DFT results

| compound | space group | functional | electron-phonon coupling constant λ | electrons' mean free path at 300 K [nm] |
|---|---|---|---|---|
| NbHf3C4 | Pmmm | r²SCAN | 0.447 | 8.286 |